Computed values

At the r²SCAN level, BaCaO₂ [Pmma] shows a ρ of 4.939 g/cm^3, a mean NN distance of 2.602 angstrom, a mean interatomic distance between barium and its 6 nearest neighbouring atoms of 2.604 angstrom and a mean interatomic distance between calcium and its 6 nearest neighbouring atoms of 2.604 angstrom.
According to PBEsol, Au₄Ni₃ [I4/mmm] has a ρ of 16.14 g/cm^3, a mean NN distance of 2.561 angstrom, a cell parameter a of 2.823 angstrom, a cell length c of 24.88 angstrom and a mean first-shell distance ⟨R⟩ for the Ni site of 2.661 angstrom.
According to r²SCAN, Ba₂In₃Si [Amm2] (remark: doubtful: two programs disagree under PBEsol) has a ρ of 5.336 g/cm^3.
At the r²SCAN level, Cs₂Al₂Sb₂S [C2/m] shows a ρ of 4.121 g/cm^3, a mean NN distance of 2.757 angstrom, a cell parameter a of 13.85 angstrom, a lattice parameter b of 4.381 angstrom, a cell length c of 9.128 angstrom and a conventional unit cell angle β of 120.0 °.